First-principles data

| formula | space group | system | functional | remark | result | experiment |
|---|---|---|---|---|---|---|
| Fe2PtPdSi2 | P4mm | Mn substituting for Fe, 1 in 8 | r²SCAN | - | density of states within about 0.4 eV of the Fermi energy 0.520 states/eV per atom; DOS spin polarization near E_F -63.97 %; total spin magnetic moment of the cell 16.62 μB; maximum site-projected spin moment 2.882 μB | - |
| Ru2NiB2 | P4/mbm | Cu substituting for Ru, 1 in 16 | HSE06 | - | density of states within about 0.4 eV of the Fermi energy 0.409 states/eV per atom | - |
| FeSn2 | I4/mcm | - | EV93 | not the ground state | density of states within about 0.4 eV of the Fermi energy 0.578 states/eV per atom; DOS spin polarization near E_F -25.35 %; maximum site-projected spin moment 2.048 μB | ordered moment 1.64 μB (C16 (CuAl2 type), for Fe, 5 K) |
| Sc₂Pt₈As | P4/mmm | neutral v_Pt (site 2 of 3), 33-atom host supercell | HSE06 | - | density of states within about 0.4 eV of the Fermi energy 0.282 states/eV per atom | - |
| YMn₄Si₂ | Cmmm | - | PBEsol | - | density of states within about 0.4 eV of the Fermi energy 0.674 states/eV per atom | - |
| Ti6CoSe2 | P31m | - | MVS | - | density of states within about 0.4 eV of the Fermi energy 0.713 states/eV per atom | - |
| Ti3WGe4Si4 | P2 | - | LDA | - | density of states within about 0.4 eV of the Fermi energy 0.390 states/eV per atom | - |
| Ta3ReS6Se2 | Cm | Sb substituting for Se, 1 in 4 | vdW-DF-cx | - | density of states within about 0.4 eV of the Fermi energy 0.331 states/eV per atom | - |